Within PBEsol, the (11-20) surface of BeZn2S2Se (space group P3m1) (7.5 Å film) is found to have an electron affinity of 3.29 eV.
Within PBE, InScO3(001) (space group C2/m) (slab thickness = 6.6 Å) is found to have an electron affinity of 3.81 eV.
LiNbO3-type lithium tantalate(11-20) (slab thickness = 5.2 Å) was studied in PBEsol, where its electron affinity equals 2.39 eV.
Within PBE, In2CO(11-20) (space group R3m) (slab thickness = 7.4 Å) is found to have an electron affinity of 4.70 eV.
Experimentally, Ga2O3 (C2/m) has an electron affinity of 4 eV (approximate). Within HSE06@PBE, corundum-type gallium(III) oxide(0001) (slab thickness = 9.0 Å) is found to have an electron affinity of 3.65 eV.
Within vdW-DF-C09, ScGaN2(11-20) (space group P3m1) (slab thickness = 6.8 Å) is found to have an electron affinity of 2.39 eV.
Measurements on PbS (Fm-3m) find an electron affinity of 4.6 eV (300 K). A (001) slab of galena (lead(II) sulfide) (slab thickness = 17.7 Å) was studied in PBE, where its electron affinity equals 3.34 eV.
CdBe4S3Se2(11-20) (space group R3m) (slab thickness = 7.2 Å) was studied in PBEsol, where its electron affinity equals 3.30 eV.